formula & system & method & remark & result \\
\hline
(101)-oriented α-cristobalite SiO$_2$ with 4.9 single surface silanol groups per square nanometer & etch step (*O)3Si(CF3) + H2O(g) → (*O)2Si(CF3)(OH) + *OH (H2O breaking the Si-O back bond), 1.63 nm² slab model & rev-vdW-DF2//r2SCAN+rVV10 & r2SCAN+rVV10 missed its lab check on barriers; a higher saddle may lie on the way & reaction barrier measured from the adsorbed initial state 1.36 eV; barrier height relative to the separated reactants 0.82 eV; E$_a$,rev 0.85 eV \\
otherwise H-covered Si(110) & reaction GeH3* + H* → GeH2* + H2(g) (elimination from an adsorbed fragment; the group's H leaves with the other site's H) at two bonded surface atoms (Si-GeH3 and Si-H), 1.25 nm² cell & HSE06-D3(BJ)//r2SCAN+rVV10 & not checked against measurements; may be too high, as the path was followed without spin & activation energy 2.36 eV; overall activation energy, largest rise from any state to a later one, with desorption included 2.41 eV \\
a-Si$_3$N$_4$ slab terminated by NH$_2$ (4.3 nm⁻²) and NH (4.3 nm⁻²) & reaction Ta(NtBu)(NMe2)3 → TaC10H27N4* (in which the surface's N-Si bond parts; Ta(NtBu)(NMe2)3 = (tert-butylimido)tris(dimethylamido)tantalum), slab cell with a surface area of 1.16 nm² & rev-vdW-DF2//r2SCAN+rVV10 & r2SCAN+rVV10 missed its lab check on barriers; crowded by its periodic images; its edge-sharing tetrahedra may be unusually reactive; one patch of a glass that a learned potential made; the slab has a lower form & energy barrier with respect to the adsorbed state 1.25 eV \\